gas-phase dissociation Mg(OH)(Me-amd) → Mg(Me-amd) + OH, Me-amd: N,N'-dimethylacetamidinato
functional: B2GP-PLYP-D3(BJ)//ωB97X-D3(BJ)
remark: not checked against measurements
bond dissociation energy at 0 K: 4.89 eV

gas-phase dissociation SiMe2(OEt)2 → SiMe(OEt)2 + CH3
functional: CCSD(T)//ωB97X-D3(BJ)
remark: not checked against measurements
bond dissociation energy at 0 K: 4.07 eV